Simulation summary

We ran r²SCAN on LaTh3Zn2 (Fmm2, orthorhombic) and found that its DOS within ~0.4 eV of E_F is 1.106 states/eV per atom, its largest normal-mode wavenumber at the simulation cell's Brillouin-zone center is 158.3 1/cm and its mixing energy relative to Th2Zn and La2Zn in the I4/mcm structure is 28.84 meV per atom.
When an antimony-on-tellurium substitution in Pt2S2SeTe (Pm, monoclinic) (substituted fraction x = 1/8) is calculated with r2SCAN+D3(BJ)-ATM (remark: doubtful: the average over energy may be far from the value at the Fermi level itself, and can even change the other way), the DOS within ~0.4 eV of E_F is 0.200 states/eV per atom.